Simulation summary

Crystal; Space group; System; expt.; Functional; Remark; Result
Y4TaN5; I4; -; -; r²SCAN; -; magnetic moment 0.00 μ_B/atom
Cu2Ga2Se3S; #5; -; -; r2SCAN+rVV10; -; lattice thermal conductivity along the most conductive direction at 300 K (BTE, r2SCAN) 8.34 W/mK
4H-SiC; #186; -; thermal conductivity 4.9 W/(cm K), or 490 W/(m K) (4H, 298 K, high purity); Boltzmann equation in r2SCAN; -; "relative coherence contribution to the lattice thermal conductivity at 300 K (BTE, r2SCAN) 0.00 %; anisotropy factor κ_lat(max)/κ_lat(min) at T = 300 K from the BTE with the r2SCAN meta-GGA 1.26; worst-direction phonon thermal conductivity k_ph at 300 K (Boltzmann transport, r2SCAN) 341.57 W/mK; average frequency-normalised phonon broadening at 300 K at the r2SCAN level 0.1 %; average lattice thermal conductivity at 300 K (r2SCAN) 400.08 W/mK"
Ag2ZnIn2S5; #20; temperature: 900, bands: hse06, carriers: holes, doping: 19; -; phonons at Γ and the response to a field (r2SCAN); -; "static dielectric constant used in AMSET 9.5; effective PO phonon energy ħω_PO 35 meV"
ordered Sc0.25Al0.75N; #121; -; -; r2SCAN with independent particles and HSE06's gap, at long wavelengths; -; "IPA birefringence Δn(0) in the static limit 0.001; long-wavelength refractive index (IPA) 2.16"
spinel CoCr2O4; #227; -; -; HSE06; without scattering by spins; "lattice thermal conductivity κ_a at 300 K (Boltzmann transport, HSE06 hybrid functional) 54.60 W/mK; lattice thermal conductivity along the b axis at 300 K from the Boltzmann transport equation with HSE06 54.60 W/mK; lattice thermal conductivity along the c axis at 300 K (BTE, HSE06) 54.60 W/mK; κ_L,avg (300 K, isotopically pure, BTE, HSE06) 55.29 W/mK; largest eigenvalue of the κ_l tensor at 300 K (HSE06 + BTE) 54.60 W/mK"
η-carbide-type Zr3Zn3O; -; -; -; r2SCAN+rVV10; -; "largest local moment 0.04 Bohr magnetons; magnetization 0.03 T; magnitude of the spin polarization at the Fermi level 8 %"
Lu2Sn2O7; Fd-3m; -; -; r2SCANh, of the electrons alone, at long wavelengths; -; "birefringence δ 0.000; optical index n 1.970"
In4AsP3; Amm2; -; -; r2SCAN+rVV10; -; formation energy -0.35 eV per atom
filled skutterudite CaFe4Sb12; -; -; -; r²SCAN; -; atomic volume 22.9 Å³/atom
Au2InGa2; P63/mmc; -; -; G0W0 from r2SCAN; -; "hot-electron lifetime at 2 eV (G0W0) 14.3 fs; G0W0 electron inelastic mean free path at 2 eV 14.4 nm; G0W0 electron inelastic mean free path at 5 eV 2.8 nm; quasihole lifetime at 2 eV from one-shot GW 8.4 fs; hot-hole inelastic mean free path λ_h at 2 eV from one-shot GW 8.0 nm"
Sc4GeN3; P63/mmc; (10-11) surface; -; r²SCAN; -; γ_surf 1.68 J/m^2
ordered Mg0.5Cd0.5Se; #33; temperature: 300, bands: hse06, carriers: holes, doping: 19; -; phonons at Γ and the response to a field (r2SCAN+rVV10); -; "static dielectric constant used in AMSET 7.9; effective PO phonon energy ħω_PO 29 meV"
LaNb7O12; P21/c; -; -; DD-r2SCANH with spin-orbit coupling; -; DD-r²SCANH direct–fundamental gap difference E_g,dir − E_g 0.00 eV
epsilon-Ag2V4O11; -; -; -; AMSET without the carriers' screening of phonons (r2SCAN's bands fitted to HSE06's, with spin-orbit coupling); -; "electron mobility at 900 K (AMSET) 1 cm²/(V s); AMSET power factor at 900 K and optimal electron doping 3.0 μW/(cm K²); n-type Seebeck coefficient S (10¹⁹ cm⁻³, 900 K, AMSET) -526 μV K⁻¹; peak n-type ZT at 900 K with an assumed lattice thermal conductivity 0.24; electron mobility μ_e at 900 K along the second-highest-mobility axis (AMSET) 0.0 cm²/(V s); electron POP scattering rate at 900 K (undoped crystal) 857.4 per ps"
Y5Ge6(111) slab; #65; -; -; r²SCAN; -; γ_surf 0.89 J/m^2
Sc3TlB; #221; -; -; r²SCAN; -; "density 5.69 g/cm^3; energy relative to competing phases 70 meV atom⁻¹; E_coh 4.51 eV per atom; DOS(E_F) 0.78 per eV per atom"
Ga2TeSe2; #109; -; -; DD-RSH-CAM with spin-orbit coupling; -; calculated energy band gap 2.88 eV
Sr3Ga2As4; #15; -; -; r2SCANh; -; atomic volume 27.0 Å³/atom
MgGeAs2; #122; temperature: 900, carriers: electrons, doping: 19; -; phonons at Γ and the response to a field (r2SCAN+rVV10); -; "static dielectric constant used in AMSET 12.0; effective PO phonon energy ħω_PO 37 meV"
CsPbLaF6; P3; -; -; r²SCAN; -; electronic part of the relative permittivity at the r²SCAN level 2.82
3R-LaCuO2; -; -; -; r2SCAN+rVV10; -; magnetic moment 0.00 μ_B/atom
shandite-type Ni3Sn2S2; #166; -; density 6.97 g/cm³ (rhombohedral, calculated from X-ray cell); r²SCAN; -; "density 6.93 g/cm^3; energy relative to competing phases 0 meV atom⁻¹; DOS(E_F) 0.40 per eV per atom"
IrTe6Br3; #167; -; -; HSE06+D3; -; calculated energy band gap 1.68 eV
Ba2Ag5Hg; #63; -; -; r2SCAN+rVV10, with independent particles; -; "thin-film extinction coefficient (k) at λ = 365 nm 1.71; film n at 365 nm 0.95"
TlYTe4; #125; -; -; r²SCAN; -; "κ_ph,a (300 K, r2SCAN BTE) 0.78 W/mK; BTE-calculated b-direction phonon thermal conductivity κ_ph at 300 K in r2SCAN 0.78 W/mK; c-axis lattice thermal conductivity at 300 K from the Boltzmann transport equation with r2SCAN 0.25 W/mK; Λ_50 at 300 K (phonon BTE, r2SCAN) 7.2 nm; mean κ_lat at 300 K with no phonon–isotope scattering (r2SCAN phonon BTE) 0.61 W/mK; four-phonon (4ph) share of scattering among the phonons responsible for heat transport at 300 K from the Peierls–Boltzmann equation in r2SCAN 16.8 %"
ScV2Al4; I4/mmm; wavelength: 633, thickness: 10; -; PBEsol; -; "b* (yellowness/blueness) 12; chroma in the L*a*b* color space 13; flat-surface solar absorptance 46 %; visible light transmission (VLT) at 10 nm film thickness 26 %; width of the spectral range with hyperbolic behavior 0.00 eV; difference in %R between polarizations (λ = 633 nm) 4 points"
delta-WN; P-6m2; -; formation enthalpy -24.5 kJ/mol, or -0.127 eV/atom (δ, WC-type, 298 K); PBEsol; -; formation energy -0.28 eV per atom
alpha-LiIO3; -; -; formation enthalpy -120.31 kcal/mol, or -1.0434 eV/atom (298 K); r²SCAN; -; formation energy -1.00 eV per atom
Th3OsSe2; #12; gap: HSE06, wavelength: 193, period: 100, width: 30, height: 150; -; an index that was given by hand; with an index that was given by hand; "wire-grid polarizer extinction ratio at 193 nm 29.8 dB; wire-grid transmittance T at λ = 193 nm 27 %; film n at 193 nm 2.40; thin-film extinction coefficient (k) at λ = 193 nm 1.85"
CrNb(P2O7)2; P1; -; -; r2SCAN+U; -; "G 43 GPa; modulus of elasticity 107 GPa"
BaZr(BO3)2; #167; -; -; MPB, on r2SCAN with the gap of HSE06; -; minimum waveguide pitch (two guides, λ = 633 nm) 1529 nm